Formula  System  Method  Remark  one third of the trace of the 11B hyperfine tensor A, atom with the most spin, charge state +2 [MHz]
B_i point defect near the interface of a-Al2O3 on a-InGa3Zn2O8  1.4 Å into the amorphous InGa3Zn2O8 from interface 2, bonded to 4 O at charge +3, bonded to 1 Ga + 2 O at charge +1  HSE  one site in one model; this method missed its lab check  249.7